Task: estimate the OFR2 result for chromium replacing gold in β-AuTi3 (substituted fraction x = 1/8) (remark: doubtful: it includes the strain energy of another functional's geometry).
Answer: substitution energy 2.26 eV

Task: estimate the vdW-DF-cx result for molybdenum replacing niobium in rhombohedral FeCr3Nb2 [R-3m, no. 166] (substituted fraction x = 1/8).
Answer: D(E) averaged from about 0.4 eV below to about 0.4 eV above EF 1.282 states/eV per atom, spin polarisation of the electronic states near the Fermi level 5.19 %, total spin magnetic moment of the cell 8.036 Bohr magnetons and maximum local spin moment 1.314 Bohr magnetons

Task: estimate the DFT-r2SCAN result for trigonal Zn8Cd4Be12Te23Br [P3m1, no. 156].
Answer: unit-cell parameter a 8.371 Å and cell parameter along the c axis 21.02 Å

Task: estimate the DFT-HSE06 result for monoclinic ordered InP0.6As0.4(100) [C2, no. 5] (9.4 Å slab).
Answer: EA 3.47 eV

Task: estimate the SCAN result for the neutral sulfur vacancy (next to 1 Ga, 1 Mg and 2 Y) in orthorhombic GaYMgS4 [Imma, no. 74] (28-site supercell, all Δμ = 0 relative to the elemental phases) (remark: doubtful: it includes the strain energy of another functional's geometry).
Answer: defect formation enthalpy ΔHf 3.32 eV

Q: What does B3LYP give for Ga7PAs6 [R3m]?
A: The calculated largest energy gap near the Fermi level is 1.662 eV and the calculated HOMO-LUMO energy gap ΔEHL is 1.662 eV.

Task: estimate the DFT-r2SCAN result for tetragonal AlNiSc2(110) [P4/mmm, no. 123] (9.1 Å slab).
Answer: calculated Eg 0.00 eV

Q: What does MACE-MPA-0 (machine-learned potential) give for the neutral carbon vacancy (site 2 of 2) in trigonal WHfC [P31m, no. 157] (27-site supercell, all Δμ = 0 relative to the elemental phases)?
A: The defect formation enthalpy ΔHf is 1.87 eV.

Task: estimate the DFT-r2SCAN result for tungsten replacing titanium in G-phase Al16Co7Ti6 (substituted fraction x = 1/6) (remark: doubtful: it includes the strain energy of another functional's geometry).
Answer: substitution energy 0.61 eV

Task: estimate the DFT-PBEsol result for tetragonal GaIn2PSb2 [I-4m2, no. 119].
Answer: min. optical phonon freq. at Γ (imag. as negative) 42.34 cm⁻¹

Q: What does DFT-HSE06 give for rhombohedral Sc2SiTe [R-3m, no. 166] (remark: doubtful: it includes the strain energy of another functional's geometry)?
A: The E_form is -1.10 eV atom⁻¹.

Q: What does DFT-PBEsol give for antimony replacing silicon in trigonal Ti6Ge2Si [P31m, no. 157] (substituted fraction x = 1/6)?
A: The substitution energy is 1.40 eV.

Task: estimate the DFT-r2SCAN result for tetragonal RhFe4Ti5(110) [P4/mmm, no. 123] (8.3 Å slab) (remark: doubtful).
Answer: D(E) averaged from about 0.2 eV below to about 0.2 eV above EF 0.744 states/eV per atom, spin polarisation of the electronic states near the Fermi level -37.37 % and maximum local spin moment 2.532 Bohr magnetons

Task: estimate the DFT-PBEsol result for the neutral tellurium vacancy in a sheet of WSTe (48-atom supercell) (remark: doubtful).
Answer: EA 4.83 eV

Task: estimate the SG4 result for the (001) surface of YInO3 [Pnma] (10.9 Å film) (remark: doubtful: it includes the strain energy of another functional's geometry).
Answer: specific surface energy 1.32 J m⁻²

Task: estimate the TM result for platinum replacing rhodium in orthorhombic RhScSi3 [Cmmm, no. 65] (25% Pt doping).
Answer: D(E) averaged from about 0.4 eV below to about 0.4 eV above EF 0.389 states/eV per atom

Q: What does DFT-HSE06 give for hexagonal Al2AgPtTi2(11-20) [P-6m2, no. 187] (4.4 Å slab)?
A: The D(E) averaged from about 0.2 eV below to about 0.2 eV above EF is 0.911 states/eV per atom.

Q: What does DFT-r2SCAN give for arsenic replacing sulfur (next to 2 Hg and 4 Mg) in orthorhombic ordered Mg0.75Hg0.25S [Cmmm, no. 65] (substituted fraction x = 1/16)?
A: The substitution energy is 2.56 eV.

Task: estimate the DFT-r2SCAN result for boron replacing silicon (next to 2 Ge and 2 Si) in tetragonal ordered Sn0.1Ge0.3Si0.6 [I-4m2, no. 119] (substituted fraction x = 1/30).
Answer: calculated largest energy gap near the Fermi level 0.385 eV and calculated HOMO-LUMO energy gap ΔEHL 0.000 eV

Task: estimate the EAM (force field) result for monoclinic Al2Cu4Ni(010) [Cm, no. 8] (8.9 Å slab).
Answer: specific surface energy 1.47 J m⁻²

Task: estimate the DFT-PBEsol result for CsCaHF2 [P4/mmm].
Answer: volume per atom 18.3 Å^3/atom

Task: estimate the BLYP result for rhombohedral ordered ZnSe0.6Te0.4(11-20) [R3m, no. 160] (8.2 Å slab).
Answer: calculated Eg 1.67 eV

Task: estimate the DFT-PBEsol result for the neutral tantalum vacancy in trigonal Sn2TaTi3 [P-3m1, no. 164] (54-atom supercell).
Answer: D(E) averaged from about 0.4 eV below to about 0.4 eV above EF 0.839 states/eV per atom

Task: estimate the WC result for a neutral H interstitial in Cr3B2 [P4/mbm] (30-atom cell, B-rich) (remark: doubtful: it includes the strain energy of another functional's geometry).
Answer: defect formation enthalpy ΔHf 0.46 eV